DFT results

## AuLiPt2Ba4As4 in Imm2, No. 44
vdW-DF2 results
remark: doubtful
density of states within about 0.4 eV of the Fermi level: 0.355 states/eV per atom

## MoHfCN (11-20) in P3m1, No. 156, film thickness 5.9 Å
GGA-PBEsol results
surface energy: 2.88 J/m2

## GaAgSeTe (11-20) in P3m1, No. 156, film thickness 9.6 Å
PBE+D3(BJ) results
electron affinity: 4.41 eV

## Sb4S3Te3 in Cm, No. 8, sheet, 3 layers thick
PBE+D3(BJ) results
mean distance to the nearest neighbour: 2.771 Å
height between the outermost atoms: 26.72 Å
mean spacing of the layers: 9.702 Å